Computed values

Within HSE06 on r2SCAN geometries, an O atom (bonded to 1 In, 1 Ga and 2 Zn; 3.38 Å from the defect) at an O vacancy (charge +2; the missing O was bonded to 2 In and 1 Ga; nearest metals Ga at 2.0 Å, In at 2.4 Å, In at 2.4 Å, Zn at 3.1 Å and Ga at 3.3 Å) in amorphous In-Ga-Zn oxide (In:Ga:Zn = 2:1:2) (remark: such values missed their lab check; a learned potential made the glass) is found to have a quadrupole coupling C_Q of ¹⁷O of 3.09 MHz. Within r2SCAN + T-matrix and Boltzmann transport, Bi on the Ga site in monoclinic gallium oxide (oct. Ga site, uncharged, defect conc. 1E20/cm³) (remark: this method missed its lab check) is found to have a mean phonon-defect scattering rate from the mass change alone (1.5 THz) of 2.8 ns⁻¹, a mean phonon-defect scattering rate from the mass change alone (2 THz) of 18 ns⁻¹, a mean phonon-defect scattering rate from the mass change alone (3 THz) of 100 ns⁻¹, a mean phonon-defect scattering rate from the mass change alone (4 THz) of 53 ns⁻¹ and a mean phonon-defect scattering rate from the mass change alone (6 THz) of 29 ns⁻¹.